We ran DFT (r2SCAN) on the fluorine-on-oxygen substitutional defect in InGaZnO4 (amorphous) (O site originally coordinated by Ga (1.82 Å), Zn (2.01 Å) and In (2.11 Å), E_F at the CBM, referenced to ½F2 and ½O2) (remark: a learned potential made the glass; not checked against measurements; one site in one model; the ion has left its site, so it's more like an interstitial near a neutral vacancy) and found that its E^f (q = -1) is 0.27 eV.

We ran optB88-vdW//rev-vdW-DF2 on C adatom on Mo(110) precovered with 6.2 O atoms per nm² (in-plane cell area 1.12 nm²) (remark: the same calculation in rev-vdW-DF2 missed its lab check on clean surfaces; the layer rearranges into a higher form than its reference, and a lower one may exist) and found that its ΔE_form (ref. CH4(g) and H2(g)) is 1.01 eV and its change in adsorbate binding energy from the clean surface (positive = weakened, negative = strengthened) is 0.09 eV.

We ran r²SCAN+rVV10//rev-vdW-DF2 on Ru(cyclo[C(CHCH3)CHCHCHCHCH])(chd) adsorbed on Ru(0001) (chd: 1,3-cyclohexadiene) (remark: the same calculation in rev-vdW-DF2 missed its lab check) and found that its formation energy referenced to solid Ru and gas-phase CH4 and H2 is 12.07 eV.